DFT results

Calculations on Tl8SeS4Te3 (space group #35) with PET-OMat-S (machine-learned potential) yield an E_f of -0.21 eV/atom.
With DFT-r2SCAN, we obtain for ordered Sc0.5In0.5N (space group #123) a Voigt–Reuss–Hill shear modulus of 126.6 GPa, a Young's modulus E in the Hill approximation of 313.2 GPa, a C11 of 395.2 GPa, a C12 of 76.37 GPa and a C13 of 131.8 GPa.
With SCAN, we obtain for WTa5N3 (space group #8) (under biaxial strain of -3% in the (100) plane, other dimensions fixed) a density of electronic states g(E) within roughly 0.2 eV on either side of the Fermi level of 0.389 states/eV per atom.
With PET-OMAD-S (machine-learned potential), we obtain for PbSi3C2Ge2 (space group Cmm2) an E_f of 0.42 eV/atom.